Calculations on a free-standing (100) slab of antipolar orthorhombic (Pbca) HfO<sub>2</sub> with 8 cation layers (indices in the a, b, c = 10.0, 5.2, 5.0 Å setting, adsorbate-free) with r²SCAN+rVV10 (remark: not checked against measurements) yield a surface stress along the 5.04 Å cell edge (tensile positive) of -2.25 N/m, an in-plane surface stress normal to the 5.04 Å lattice vector (positive = tensile) of 0.88 N/m and a magnitude of the surface shear stress along the 5.04 Å cell edge of 0.01 N/m.
Calculations on an unsupported 12-cation-layer (101) slab cleaved from ferroelectric o-Hf<sub>0.5</sub>Zr<sub>0.5</sub>O<sub>2</sub> (Pca21) ([001] polar axis, Hf and Zr on alternating atomic planes, coverage per 37 Å² of 1 OH⁻ (positive face) and 1 H⁺ (negative face)) with r²SCAN+rVV10 (remark: not checked against measurements) yield a surface stress along the 5.04 Å cell edge (tensile positive) of 0.77 N/m, an in-plane surface stress normal to the 5.04 Å lattice vector (positive = tensile) of 5.63 N/m and a magnitude of the surface shear stress along the 5.04 Å cell edge of 1.43 N/m.